With DFT (r2SCAN), we obtain for CuAu-I ordered In0.5Ga0.5As (P-4m2, No. 115) a Frohlich coupling (hole) of 0.14 and a Frohlich coupling (electron) of 0.047.

Calculations on trigonal BiSiTe3 (P-31m, No. 162) with DFT (r2SCAN) yield a Frohlich coupling (hole) of 1.0 and a Frohlich coupling (electron) of 0.53.

Calculations on hexagonal ScAlCO (P6_3mc, No. 186) with DFT (r2SCAN) yield a Frohlich coupling (hole) of 1.1 and a Frohlich coupling (electron) of 1.0.

Calculations on olivine-type Ca2SiS4 with DFT (r2SCAN) yield a Frohlich coupling (hole) of 3.3 and a Frohlich coupling (electron) of 2.6.